{"formula": "polar orthorhombic ZrO2 (space group Pca2_1) with 3.12% of the cations replaced by Sr and 6.25% by Ta", "case": "fully relaxed Zr29Ta2SrO64 supercell, one special quasi-random structure", "xc": "r2SCAN", "mean static relative permittivity at constant strain": 26.7, "static dielectric constant for E ∥ a (long axis), clamped cell": 22.6, "κ along b (static, fixed strain)": 29.4, "static dielectric constant along the polar c axis at fixed strain": 28.1}
{"formula": "O-deficient orthorhombic Pca2_1 HfO2 with uncompensated vacancies on 3.12% of the O sites", "case": "film orientation: (111), biaxial strain: 0%, cell: Hf32O62", "xc": "LDA", "remark": "not checked against measurements", "mean static relative permittivity at constant strain": 21.4, "out-of-plane static relative permittivity of the film, strain-clamped": 21.4, "average high-frequency dielectric constant ε∞": 5.58, "static dielectric constant for E ∥ a (long axis), clamped cell": 19.4, "κ along b (static, fixed strain)": 23.7, "static dielectric constant along the polar c axis at fixed strain": 21.1}
{"formula": "Pca2₁ Hf0.5Zr0.5O2", "case": "(001) film, in-plane biaxial strain +1%, a single quasi-random Hf16Zr16O64 configuration", "xc": "r2SCAN", "remark": "not checked against measurements", "mean static relative permittivity at constant strain": 24.8, "out-of-plane static relative permittivity of the film, strain-clamped": 25.5, "average high-frequency dielectric constant ε∞": 4.87, "static dielectric constant for E ∥ a (long axis), clamped cell": 21.1, "κ along b (static, fixed strain)": 27.8, "static dielectric constant along the polar c axis at fixed strain": 25.5}
{"formula": "Lu-substituted polar orthorhombic ZrO2 with Lu on 12.5% of cation sites and 3.12% of the O sites vacant to compensate it", "case": "fully relaxed Zr28Lu4O62 supercell, one special quasi-random structure", "xc": "r2SCAN", "mean static relative permittivity at constant strain": 29.0, "static dielectric constant for E ∥ a (long axis), clamped cell": 22.5, "κ along b (static, fixed strain)": 27.4, "static dielectric constant along the polar c axis at fixed strain": 37.2}
{"formula": "TiO2 in the rutile structure with Ti partially replaced by B and Ta (1 and 1, respectively, in 8 formula units)", "case": "energetically most favorable arrangement found, no external stress, P1 space group, axes of the rutile parent cell with a ≤ b, single-domain fixed-cell response at 0 K", "xc": "PBEsol", "remark": "the same calculation in r2SCAN+rVV10 missed its lab check; the cell is polar, so this may be a frozen ferroelectric's response; undoped rutile TiO2 comes out much too soft", "avg. static dielectric constant κ": 78.9, "static dielectric constant ε0 in the a direction": 66.4, "zero-frequency dielectric constant for E ∥ b": 97.1, "static permittivity εc": 73.4}
{"formula": "Ca-substituted polar orthorhombic HfO2 with Ca on 3.12% of cation sites and 1.56% of the O sites vacant to compensate it", "case": "(111) film, in-plane biaxial strain +3%, a single quasi-random Hf31CaO63 configuration", "xc": "LDA", "remark": "not checked against measurements", "mean static relative permittivity at constant strain": 25.6, "out-of-plane static relative permittivity of the film, strain-clamped": 24.7, "average high-frequency dielectric constant ε∞": 5.08, "static dielectric constant for E ∥ a (long axis), clamped cell": 21.4, "κ along b (static, fixed strain)": 27.9, "static dielectric constant along the polar c axis at fixed strain": 27.4}
{"formula": "P42/nmc tetragonal HfO2, Nd on 18.8% of cation sites, compensating O vacancies on 4.69% of O sites", "case": "fully relaxed Hf26Nd6O61 supercell, one special quasi-random structure", "xc": "HSE06", "remark": "the same calculation in r2SCAN+rVV10 missed its lab check; the tetragonal cell is distorted, and is tetragonal only on average; nearer to cubic than to tetragonal", "mean static relative permittivity at constant strain": 27.6, "smallest eigenvalue of the static εr tensor at zero strain change": 24.7, "middle principal static relative permittivity at fixed strain": 26.7, "highest principal static relative permittivity at constant strain": 31.2}
{"formula": "polar orthorhombic (Pca21) HfO2 with Mg on 3.12% of the cation sites and compensating vacancies on 1.56% of the O sites", "case": "(111) film at +2% biaxial strain, one quasi-random Hf31MgO63 cell", "xc": "PBEsol", "remark": "not checked against measurements", "mean static relative permittivity at constant strain": 24.6, "out-of-plane static relative permittivity of the film, strain-clamped": 23.0, "average high-frequency dielectric constant ε∞": 5.05, "static dielectric constant for E ∥ a (long axis), clamped cell": 21.0, "κ along b (static, fixed strain)": 27.0, "static dielectric constant along the polar c axis at fixed strain": 25.8}
{"formula": "Be-substituted polar orthorhombic Hf0.5Zr0.5O2 with Be on 3.12% of cation sites and 1.56% of the O sites vacant to compensate it", "case": "fully relaxed Zr16Hf15BeO63 supercell, one special quasi-random structure", "xc": "LDA", "mean static relative permittivity at constant strain": 22.5, "static dielectric constant for E ∥ a (long axis), clamped cell": 19.6, "κ along b (static, fixed strain)": 24.4, "static dielectric constant along the polar c axis at fixed strain": 23.6}
{"formula": "Pca2₁ HfO2", "case": "(111) thin film under -3% biaxial strain", "xc": "r2SCAN", "remark": "not checked against measurements", "mean static relative permittivity at constant strain": 20.3, "out-of-plane static relative permittivity of the film, strain-clamped": 22.3, "average high-frequency dielectric constant ε∞": 4.73, "static dielectric constant for E ∥ a (long axis), clamped cell": 17.9, "κ along b (static, fixed strain)": 21.5, "static dielectric constant along the polar c axis at fixed strain": 21.4}
{"formula": "P42/nmc tetragonal ZrO2, Gd on 12.5% of cation sites, compensating O vacancies on 3.12% of O sites", "case": "lattice-matched to the polar phase's (111) plane under +2% biaxial strain, own minimum-energy orientation, cation disorder from a single Zr28Gd4O62 SQS", "xc": "PBEsol", "remark": "the same calculation in r2SCAN+rVV10 missed its lab check; the tetragonal cell is distorted, and is tetragonal only on average", "mean static relative permittivity at constant strain": 41.0, "strain-clamped static relative permittivity normal to the film, c axis at about 55° to the normal": 27.2, "smallest eigenvalue of the static εr tensor at zero strain change": 25.6, "middle principal static relative permittivity at fixed strain": 33.9, "highest principal static relative permittivity at constant strain": 63.6}
{"formula": "monoclinic (P21/c) ZrO2", "case": "clamped to the polar phase's (101) plane at -3% biaxial strain, in its own lowest orientation", "xc": "PBEsol", "remark": "not checked against measurements; the monoclinic phase is strongly distorted", "mean static relative permittivity at constant strain": 25.0, "static permittivity normal to the film (at fixed strain, with its long axis at about 45° to the film's normal, its twofold axis in the film's plane and the normal within its acute angle)": 22.7, "average high-frequency dielectric constant ε∞": 5.31, "smallest eigenvalue of the static εr tensor at zero strain change": 18.4, "middle principal static relative permittivity at fixed strain": 22.7, "highest principal static relative permittivity at constant strain": 33.8}